First-principles data

Ti8C4O3 (C2/m) was studied in r2SCAN meta-GGA, where its volume equals 10.5 Å³/atom.
The (111) surface of AlAsO3 (Pnma) was studied in r2SCAN meta-GGA, where its surface energy equals 0.30 J/m2.